DFT results

Calculations on rhombohedral Cu$_{5}$Ge (space group No. 155) with HSEsol yield a mean atomic volume of 11.9 Å³ per atom. With SevenNet-0 (machine-learned potential), we obtain for monoclinic ZnCd$_{2}$Al$_{3}$Bi$_{3}$Se$_{3}$ (space group No. 8) a mean atomic volume of 30.5 Å³ per atom. Calculations on Cd3Zn2S3Se2 (space group R3m) with PBEsol yield a mean atomic volume of 23.8 Å³ per atom. Calculations on rhombohedral KSc$_{2}$BiO$_{6}$ (space group No. 146) (8 GPa) with r2SCAN yield a mean atomic volume of 12.8 Å³ per atom.